First-principles data

At the r2SCAN meta-GGA level, Hf1 Sc5 (space group Amm2) shows an elastic constant (C44) of 35.8 GPa, an elastic constant (C55) of 38.0 GPa and an elastic constant (C66) of 38.9 GPa.

According to r²SCAN+rVV10, Ba8 Bi4 F2 O1 (space group I4/mmm) has an elastic constant (C11) of 69.5 GPa, an elastic constant (C12) of 25.5 GPa, an elastic constant (C13) of 18.6 GPa, an elastic constant (C33) of 74.1 GPa, an elastic constant (C44) of 16.5 GPa and an elastic constant (C66) of 28.3 GPa.

At the r2SCAN meta-GGA level, Al3 Ho2 Si2 (space group C2/m) shows an elastic constant (C11) of 201 GPa, an elastic constant (C12) of 54.2 GPa, an elastic constant (C13) of 31.6 GPa, an elastic constant (C22) of 177 GPa, an elastic constant (C23) of 67.0 GPa and an elastic constant (C33) of 176 GPa.

At the r2SCAN meta-GGA level, La2 Ni1 Pt3 Si4 (space group P-4m2) shows an elastic constant (C11) of 239 GPa, an elastic constant (C12) of 79.1 GPa, an elastic constant (C13) of 119 GPa, an elastic constant (C33) of 213 GPa, an elastic constant (C44) of 76.0 GPa and an elastic constant (C66) of 36.3 GPa.

At the r2SCAN meta-GGA level, Ca2 Pt1 Sn1 (space group P2$_1$/m) shows an elastic constant (C46) of 5.0 GPa.

At the r2SCAN meta-GGA level, Ge3 In1 Sr4 (space group Pmm2) shows an elastic constant (C44) of 24.2 GPa, an elastic constant (C55) of 27.4 GPa and an elastic constant (C66) of 38.3 GPa.

At the r2SCAN meta-GGA level, BiZnO3 (space group R3) shows an elastic constant (C15) of -20.2 GPa.

According to r2SCAN meta-GGA, Ni2PdPtSi2 (space group P4mm) has an elastic constant (C11) of 275 GPa, an elastic constant (C12) of 185 GPa, an elastic constant (C13) of 165 GPa, an elastic constant (C33) of 384 GPa, an elastic constant (C44) of 79.0 GPa and an elastic constant (C66) of 105 GPa.

According to r2SCAN meta-GGA, Cu3 F1 K2 O12 P3 Zn1 (space group P2$_1$/m) has an elastic constant (C46) of 3.2 GPa.

According to r2SCAN meta-GGA, Ag4 Zn3 Zr2 (space group Fmmm) (remark: elastically unstable) has an elastic constant (C44) of 63.0 GPa, an elastic constant (C55) of -1.2 GPa and an elastic constant (C66) of 59.1 GPa.

According to r2SCAN meta-GGA, B2 Ca1 Rh3 (space group P6/mmm) has an elastic constant (C11) of 353 GPa, an elastic constant (C12) of 143 GPa, an elastic constant (C13) of 110 GPa, an elastic constant (C33) of 429 GPa and an elastic constant (C44) of 102 GPa.

According to r²SCAN+U, FeSbO2F2 (space group C2/c) has an elastic constant (C44) of 56.0 GPa, an elastic constant (C55) of 56.2 GPa, an elastic constant (C66) of 54.2 GPa, an elastic constant (C15) of -17.0 GPa, an elastic constant (C25) of -4.4 GPa and an elastic constant (C35) of -28.0 GPa.

At the r²SCAN+rVV10 level, Ba4 Bi2 O1 (space group P2$_1$/m) shows an elastic constant (C46) of -2.5 GPa.

At the r2SCAN meta-GGA level, As4 Co1 La2 Pt3 (space group P-4m2) shows an elastic constant (C11) of 183 GPa, an elastic constant (C12) of 85.1 GPa, an elastic constant (C13) of 105 GPa, an elastic constant (C33) of 196 GPa, an elastic constant (C44) of 59.4 GPa and an elastic constant (C66) of 43.8 GPa.

According to r2SCAN meta-GGA, F1 In3 O4 (space group Cc) has an elastic constant (C44) of 53.6 GPa, an elastic constant (C55) of 50.0 GPa, an elastic constant (C66) of 50.6 GPa, an elastic constant (C15) of 24.0 GPa, an elastic constant (C25) of 4.4 GPa and an elastic constant (C35) of -15.0 GPa.

According to r2SCAN meta-GGA, ordered Ba$_{0.5}$Sr$_{0.5}$Si$_2$ (space group Pnma) has an elastic constant (C11) of 29.1 GPa, an elastic constant (C12) of 26.4 GPa, an elastic constant (C13) of 27.4 GPa, an elastic constant (C22) of 68.4 GPa, an elastic constant (C23) of 19.9 GPa and an elastic constant (C33) of 59.6 GPa.